compound & symmetry & system & functional & result \\
\hline
CuCo2Sn2 & Pmma & +1.6% biaxial strain in the (100) plane & WC & density of states within about 0.2 eV of the Fermi level 0.695 states/eV per atom; spin polarisation near the Fermi level -18.58 %; largest spin moment on one atom 0.343 μB \\
Ge1 Sn3 & I$\bar{4}$2d & - & HSE06 hybrid DFT & density of states within about 0.2 eV of the Fermi level 0.420 states/eV per atom \\
SrAgSn & P-62m & - & vdW-DF2 & density of states within about 0.2 eV of the Fermi level 0.485 states/eV per atom \\
Co1 Pd2 Pt1 Te6 & R$\bar{3}$ & at p = 1.5 GPa & DFT (PBEsol) & density of states within about 0.2 eV of the Fermi level 0.473 states/eV per atom \\